DFT results

Compound; System; Method; Remark; Single stable charge state over the full range of EF in the Si gap [e]
regular Si-Si bond site near the interface in model 2 of the SiO2/Si(001) stack; z = 1.9 Å into Si, with z = 0 at interface 1; HSE; "one site in one model; shallow levels aren't counted"; 0.00